We ran r2SCAN with spin-orbit coupling, by independent particles and with the shift to HSE06's gap, at 589 nm on LiBiSiO₄ (Pnma) (gap: HSE06, wavelength: 589, thickness: 500) and found that its refractive index at 589 nm, if that lies below the direct gap with spin-orbit coupling is 2.07 and its birefringence at 589 nm, if that lies below the direct gap with spin-orbit coupling is 0.084. In the lab, LiC6 (P6/mmm) shows a plasma energy of 5.5 eV (in the basal plane, optical reflectance). We ran r2SCAN, from the optical spectrum on LiC6 (P6/mmm) (wavelength: 633, thickness: 10) and found that its plasma energy of the free electrons is 5.89 eV.